At the r2SCAN+rVV10 level, the reaction In(CH3)3(g) → In(CH3)2* + CH3* (dissociative adsorption; In(CH3)2 goes to the N atom and CH3 to the Ga atom) at two bonded surface atoms (bare Ga and bare N) on clean (10-10)-oriented GaN surface (1.32 nm² cell) shows an In-N bond length of the newly formed bond in the product of 2.15 angstrom and a C-Ga bond length of the newly formed bond in the product of 1.98 angstrom.